| Formula | Case | Theory | Remark | Bond dissociation energy at 0 K [eV] |
|---|---|---|---|---|
| the gas-phase dissociation CoCl2(NCMe) → CoCl(NCMe) + Cl | NCMe: acetonitrile | CCSD(T)//ωB97X-D3(BJ) | not checked against measurements | 3.51 |
| gas-phase dissociation Si(OMe)3(dmp) → Si(OMe)2(dmp) + OCH3 | dmp: 3-dimethylaminopropyl | ωB97M-V//ωB97X-D3(BJ) | not checked against measurements | 5.15 |
| gas-phase dissociation CoCp(CO)(NCMe) → CoCp(NCMe) + CO | NCMe: acetonitrile | B2GP-PLYP-D3(BJ)//ωB97X-D3(BJ) | not checked against measurements; the double hybrid and the other functionals disagree; a ground state's spin is unsure; spin-contaminated | 2.43 |
| the gas-phase dissociation HfCl4(OH2) → HfCl4 + H2O | - | CCSD(T)//ωB97X-D3(BJ) | not checked against measurements | 0.63 |
| dissociation of PCl$_2$(NiPr$_2$) into PCl(NiPr$_2$) and Cl in the gas phase | - | r2SCAN-D4//ωB97X-D3(BJ) | not checked against measurements | 3.45 |
| gas-phase reaction WOCl$_4$(C4H8O) → WOCl$_3$(C4H8O) + Cl | thf: tetrahydrofuran | B2GP-PLYP-D3(BJ)//ωB97X-D3(BJ) | not checked against measurements | 2.73 |
| gas-phase dissociation ZnMe2(OMe2) → ZnMe2 + Me2O | - | CCSD(T)//ωB97X-D3(BJ) | not checked against measurements | 0.33 |
| gas-phase dissociation PtCl2(cod) → PtCl2 + cod | cod: 1,5-cyclooctadiene | r2SCAN-D4//ωB97X-D3(BJ) | not checked against measurements | 3.38 |
| the gas-phase dissociation Si(OMe)3(Me-amd) → Si(OMe)2(Me-amd) + OCH3 | Me-amd: N,N'-dimethylacetamidinato | r2SCAN-D4//ωB97X-D3(BJ) | not checked against measurements | 4.43 |
| gas-phase dissociation BMe3(NHMe2) → BMe3 + HNMe2 | - | CCSD(T)//ωB97X-D3(BJ) | not checked against measurements | 0.84 |
| gas-phase dissociation Mo(C2Me2)(CO)5 → Mo(CO)5 + MeC≡CMe | C2Me2: 2-butyne | ωB97M-V//ωB97X-D3(BJ) | not checked against measurements | 1.09 |
| the gas-phase dissociation W(CO)5(PMe3) → W(CO)5 + PMe3 | - | r2SCAN-D4//ωB97X-D3(BJ) | not checked against measurements | 2.30 |